First-principles data

Within r²SCAN, Sc3Pt4Ge4 [Immm] is found to have a ⟨V_Bader⟩(Sc) of 11.3 Å³, a ⟨V_Bader⟩(Pt) of 21.5 Å³ and a ⟨V_Bader⟩(Ge) of 17.2 Å³. Within r²SCAN, hexagonal Ni3Ti [P63/mmc, no. 194] is found to have a ⟨V_Bader⟩(Ti) of 8.9 Å³ and a ⟨V_Bader⟩(Ni) of 12.2 Å³. antimonselite (Sb2Se3) was studied in r2SCAN+rVV10, where its ⟨V_Bader⟩(Sb) equals 24.0 Å³ and its ⟨V_Bader⟩(Se) equals 30.3 Å³. monoclinic AlCeCo [C2/m, no. 12] was studied in r²SCAN, where its ⟨V_Bader⟩(Ce) equals 20.9 Å³, its ⟨V_Bader⟩(Co) equals 19.1 Å³ and its ⟨V_Bader⟩(Al) equals 15.3 Å³.